clean Mo(110) surface, surface Mo atom (bonded to 10 Mo, and to I of the adsorbate; level with the adsorbate-free surface's top heavy atom; one of 3 alike) beside reacted HI (split into I (on Mo) and H (on Mo)), 0.89 nm⁻² coverage / PBEsol ΔSCF on r²SCAN+rVV10 geometries (remark: its lab check passed, but had no case like this; other products may be lower) / Mo 3d5/2 core-level binding energy relative to E_F (calibrated against one experimental peak): 227.67 eV / E_B(Mo 3d5/2) − E_B(substrate Mo 3d5/2): -0.23 eV
bare (100)-oriented silicon surface with asymmetric dimers in a primitive (2×2) pattern, Mo atom (in ClMoO2; bonded to 2 O and Cl, and to Si of the surface) of the adsorbed product of the step MoO2Cl2 → MoO2Cl* + Cl*, 0.85 nm⁻² coverage / r²SCAN ΔSCF on r²SCAN+rVV10 geometries (remark: its lab check passed, but had no case like this; its calibration, in a metal, may not carry over; the product may have lower forms; less sure, as electrons probably drifted into a level that the hole pulls down; about the mean of a spin-split line; less sure for a transition metal in a compound) / Mo 3d5/2 core-level binding energy (CLBE, from the surface's pre-adsorption vacuum level, aligned to one measured peak): 234.82 eV
pristine RuAl (110) facet, Mo atom (bonded to 5 Cl, and to Al of the surface) of intact adsorbed MoCl5, 1.00 nm⁻² coverage / r²SCAN ΔSCF on r²SCAN+rVV10 geometries (remark: its lab check passed, but had no case like this; its calibration, in a metal, may not carry over; at best metastable, as a reacted form is lower; about the mean of a spin-split line; may include a change of magnetic state; less sure for a transition metal in a compound) / Mo 3d5/2 core-level binding energy relative to E_F (calibrated against one experimental peak): 228.53 eV
bare (101) surface of anatase TiO2, Mo atom (in ClMoO2; bonded to 2 O and Cl, and to O of the surface) of the adsorbed product of the step MoO2Cl2 → MoO2Cl* + Cl*, 0.86 nm⁻² coverage / PBEsol ΔSCF on r²SCAN+rVV10 geometries (remark: its lab check passed, but had no case like this; its calibration, in a metal, may not carry over; the product may have lower forms; less sure, as electrons probably drifted into a level that the hole pulls down; functionals disagree widely; less sure for a transition metal in a compound) / Mo 3d5/2 core-level binding energy (CLBE, from the surface's pre-adsorption vacuum level, aligned to one measured peak): 237.52 eV
bare (100)-oriented germanium surface with asymmetric dimers in a primitive (2×2) pattern, Mo atom (bonded to 2 O and 2 Cl, and to Ge of the surface) of intact adsorbed MoO2Cl2, 0.78 nm⁻² coverage / HSE06 ΔSCF on r²SCAN+rVV10 geometries (remark: its lab check passed, but had no case like this; its calibration, in a metal, may not carry over; less sure, as electrons probably drifted into a level that the hole pulls down; less sure for a transition metal in a compound) / Mo 3d5/2 core-level binding energy (CLBE, from the surface's pre-adsorption vacuum level, aligned to one measured peak): 235.91 eV
CoSi2(111) (bare, Si-Co-Si termination), Mo atom (in Cl3Mo; bonded to 3 Cl, and to 4 Si and 3 Co of the surface) of reacted MoCl5 (split into Cl3Mo (on Co and Si), Cl (on Co and Si) and Cl (on Si)), 0.91 nm⁻² coverage / RPBE ΔSCF on r²SCAN+rVV10 geometries (remark: its lab check passed, but had no case like this; its calibration, in a metal, may not carry over; other products may be lower; less sure for a transition metal in a compound) / Mo 3d5/2 core-level binding energy relative to E_F (calibrated against one experimental peak): 227.50 eV
gaseous tetrachlorooxomolybdenum (MoOCl4), Mo atom (bonded to O and 4 Cl), isolated molecule / RPBE ΔSCF on r²SCAN+rVV10 geometries (remark: its lab check passed, but lacked some of these elements; its calibration, in a metal, may not carry over; functionals disagree widely; less sure for a transition metal in a compound) / vacuum-referenced Mo 3d5/2 core-level binding energy calibrated against one experimental peak: 239.56 eV
α-cristobalite SiO2(101) surface with 4.9 single silanol groups per nm², Mo atom (in C2H5Cl3Mo; bonded to C and 3 Cl, and to O of the surface) of the adsorbed product of the step O-MoCl4* + BEt3 → O-MoEtCl3* + BEt2Cl (earlier: MoCl5 binds at O-H and loses Cl as HCl), 0.61 nm⁻² coverage / HSE06 ΔSCF on r²SCAN+rVV10 geometries (remark: its lab check passed, but had no case like this; its calibration, in a metal, may not carry over; the product may have lower forms; about the mean of a spin-split line; functionals disagree widely; less sure for a transition metal in a compound) / Mo 3d5/2 core-level binding energy (CLBE, from the surface's pre-adsorption vacuum level, aligned to one measured peak): 238.32 eV